DD-PBE0 run on K5AuBr4 (space group No. 12), on the lattice of K5AuCl4 finished: calculated band gap = 5.32 eV
GGA-PBEsol run on CdZrZn2 (space group No. 123) finished: calculated band gap = 0.00 eV
HISS+SOC run on TaWSe3S (space group Pm), +1.5% biaxial strain in the (001) plane, other dimensions held finished: calculated band gap = 0.00 eV
HSE12 run on MoGe (space group No. 198) finished: calculated band gap = 0.00 eV
r²SCAN run on PbSi7 (space group Cm) (remark: doubtful: the gap is so narrow that the bands may be crossed or inverted) finished: calculated band gap = 0.14 eV
GW (G0W0 from PBE) run on LiMgSeI (space group No. 160) finished: calculated band gap = 4.71 eV
r2SCAN+D3(BJ) run on KTe (space group No. 55) finished: calculated band gap = 1.04 eV
HSE run on HgLaScCd (space group No. 216) finished: calculated band gap = 0.00 eV